DFT results

When the Cd(Ga) defect (site 1 of 3) in Y2AuZn3Ga4 [C222] (substitution level 1/12) is calculated with PET-OMAD-S (machine-learned potential), the substitution energy is 0.37 eV.
When the Se(O) defect in SrCu2O4 [I4_1/a] (substitution level 1/16) is calculated with DFT-r2SCAN, the substitution energy is 2.89 eV.
When the Si(In) defect in InAsS [P2_1/m] (substitution level 1/8) is calculated with DFT-HSE06 (remark: doubtful: it includes the strain energy of another functional's geometry), the substitution energy is 1.51 eV.
We ran DFT (LDA) on the As(S) defect (next to 4 Zn) in Mg3Zn4S2Se5 [R3m] (substitution level 1/6) (remark: doubtful: it includes the strain energy of another functional's geometry) and found that its substitution energy is 2.82 eV.